Q: What does r²SCAN+rVV10 give for a (110)-oriented tetragonal Sn$_2$PbPo$_2$Te surface in I4/mmm?
A: The surface energy σ is 0.34 J/m².

Task: estimate the r2SCAN meta-GGA result for rhombohedral NbYN$_2$ in R$\bar{3}$m.
Answer: density ρ 7.10 g cm⁻³, E$_{compound}$ − E$_{competing}$ phases 89 meV per atom, atomization energy per atom 6.59 eV atom⁻¹ and total DOS at the Fermi energy 0.37 per eV per atom

Q: What does r²SCAN+U give for orthorhombic Nb$_3$Ni$_2$SbO$_{12}$ in Cmm2?
A: The cell volume per atom is 11.3 Å³/atom.

Task: estimate the HSE06 hybrid DFT result for ZrO(SeO3) in P21/m.
Answer: theoretical E$_g$^dir 5.39 eV

Task: estimate the r2SCAN meta-GGA result for tetragonal Al$_4$SrC$_2$N$_2$ in P4$_2$/m.
Answer: heat of formation -0.82 eV atom⁻¹

Q: What does HSE06 hybrid DFT give for (NO)(BF4) in P212121?
A: The theoretical energy gap is 5.09 eV.

Task: estimate the r2SCAN meta-GGA result for the (001) surface of Ni3PdSi4 in Pm (no spin).
Answer: surface energy σ 1.71 J/m²

Task: estimate the r2SCAN meta-GGA result for a (100)-oriented orthorhombic Sn$_2$Pb$_4$Sb$_2$O$_{13}$ surface in C222$_1$.
Answer: E$_{vac}$ − E$_{VBM}$ 5.81 eV

As measured, WO3 (P21/c) has a smallest direct gap of 3.5 eV (direct optical gap, photoelectrochemical).
Task: estimate the r²SCAN+U result for rhombohedral WO$_3$ in R3.
Answer: theoretical E$_g$^dir 3.72 eV

Q: What does a fit to the RPA's screening (on r²SCAN's bands) give for rhombohedral As$_2$Te$_2$Se in R$\bar{3}$m?
A: The inverse screening length is 1.21 Å⁻¹.

Task: estimate the r²SCAN+U result for monoclinic Mo$_3$FeCa$_2$O$_{12}$ in C2/c.
Answer: heat of formation -2.36 eV atom⁻¹

Q: What does r²SCAN+D4 give for trigonal AuSbTe$_4$ in P$\bar{3}$m1?
A: The magnetization M is 0.00 μ_B/atom.